DFT results

Calculations on VTaSi₆C₈ in #6 (ε = +3% along [100], all other strain components zero) with optB88-vdW yield a computed VBM–CBM gap of 0.00 eV.
With DFT-PBEsol, we obtain for Sn₂IrLi in #63 a computed VBM–CBM gap of 0.00 eV.
With HISS+SOC, we obtain for Sn₅InAg in #123 a computed VBM–CBM gap of 0.00 eV.
Calculations on NiMg₄O₅ in #12 (parallel magnetic moments) with DFT-HSE06 yield a computed VBM–CBM gap of 5.21 eV.
With AM05, we obtain for MoAg₂MgSe₄ in #82 (remark: not the ground state) a computed VBM–CBM gap of 0.00 eV.
Experiment gives AsS (α-realgar, P21/c) at ambient pressure a band gap of 2.4 eV. With B3PW91, we obtain for AsS in #15 (at 3 GPa) a computed VBM–CBM gap of 2.31 eV.
Calculations on Bi₅SnBa₂ in #107 with GAM yield a computed VBM–CBM gap of 0.00 eV.
Calculations on TiSiO4 in Cmmm with WC yield a computed VBM–CBM gap of 1.12 eV.
With DFT-HSE06, we obtain for HfTaNbWC4 in Cm (-1.5% uniaxial strain along [001], other dimensions held) a computed VBM–CBM gap of 0.00 eV.
With DFT-HSE06, we obtain for B₄SbAsP₂ in #6 a computed VBM–CBM gap of 0.94 eV.
Calculations on Pt₄RhFe in #38 with DFT-PBEsol yield a computed VBM–CBM gap of 0.00 eV.
With DFT-PBEsol, we obtain for CoNi3SiGe in P3m1 a computed VBM–CBM gap of 0.00 eV.
Calculations on HgAlInS2Te2 in C2 with HSE06@PBE yield a computed VBM–CBM gap of 1.51 eV.
With DFT (LDA), we obtain for FeRh4Si2 in R-3m a computed VBM–CBM gap of 0.00 eV.
With DFT-r2SCAN, we obtain for Nb3ZnIn2 in P4/mmm (at 9 GPa) a computed VBM–CBM gap of 0.00 eV.
Calculations on La₂SiBr₂ in #164 with HSE12s yield a computed VBM–CBM gap of 0.48 eV.